Computed values

## free film of polar orthorhombic (Pmn21) HfO2, with water at a chemical potential of -1.5 eV from a free molecule's energy at 0 K, from bulk and surface energies alone
r²SCAN on r²SCAN+rVV10 geometries results
remark: the same calculation in r2SCAN+rVV10 missed its lab check; rough under about 2 nm
thickness below which it is more stable than the monoclinic (P21/c) phase (at that phase's density): 0.90 nm